Calculated properties

At the HSE06 hybrid DFT level, a Ga dangling bond (backed by three As) with Si in place of the Ga near the interface of Al2O3 on In0.5Ga0.5As(110) (1.1 Å inside In$_{0.5}$Ga$_{0.5}$As from interface 1, the top In$_{0.5}$Ga$_{0.5}$As (110) surface capped by Al$_{2}$O$_{3}$) (remark: one site in one model; a hybrid's energy for a metal is a doubtful reference; not checked against measurements) shows a passivation reaction energy (negative if exothermic) exchanging atoms with Si and α-Ga (Fermi level at mid-gap of In0.5Ga0.5As) of 1.18 eV.
At the HISS level, an Si atom on the Ga site of a Ga dangling bond backed by three N, near the interface of SiO$_{2}$ on the polar faces of Al$_{0.25}$Ga$_{0.75}$N (Al$_{0.25}$Ga$_{0.75}$N side of interface 1 with SiO$_{2}$ (Al$_{0.25}$Ga$_{0.75}$N(0001), metal polarity), distance 0.5 Å) (remark: one site in one model; a nearby site is lower; a lower state of another sort isn't counted; a hybrid's energy for a metal is a doubtful reference; not checked against measurements) shows a passivation reaction energy (negative if exothermic) exchanging atoms with Si and α-Ga (Fermi level at mid-gap of Al0.25Ga0.75N) of 0.22 eV.